Computed values

crystal	symmetry	case	method	result
HfZnAl₂	P4/mmm	In_Zn center, 1 in 8	LDA	density of states N(E) averaged over approximately EF ± 0.4 eV 0.271 states/eV per atom
Sc₈C₃NS₃	R3̄m	-	optB88-vdW	density of states N(E) averaged over approximately EF ± 0.4 eV 0.344 states/eV per atom
4H(a)-TaSe₂	-	-	r²SCAN+D3(BJ)	density of states N(E) averaged over approximately EF ± 0.4 eV 0.626 states/eV per atom
Sc₃CoAg₂	Cmmm	-	HSE06	density of states N(E) averaged over approximately EF ± 0.4 eV 0.547 states/eV per atom
Mg₂Sc₃Pt₃	P6₃/mcm	Ir_Pt center, 1 in 12	r²SCAN	density of states N(E) averaged over approximately EF ± 0.4 eV 0.636 states/eV per atom
TaIrSi	Pnma	neutral V_Si center, 24-atom cell	r²SCAN	density of states N(E) averaged over approximately EF ± 0.4 eV 0.462 states/eV per atom
Mg₂PtPd₃	Cmmm	neutral V_Pd center (next to 4 Mg, 4 Pd and 4 Pt), 36-atom cell	HISS	density of states N(E) averaged over approximately EF ± 0.4 eV 0.284 states/eV per atom
Sc2Ni3SnGe	Pm	-	BEEF-vdW	density of states N(E) averaged over approximately EF ± 0.4 eV 0.671 states/eV per atom; mixing enthalpy with respect to R3m Sc₂Ni₃Sn₂ and R3m Sc₂Ni₃Ge₂ 11.66 meV per atom